First-principles data

Within r2SCAN, hexagonal YAg₃Zn₂ (P6/mmm, hexagonal) is found to have a density of 7.94 g cm⁻³ and a density of states at the Fermi level of 0.57 per eV per atom.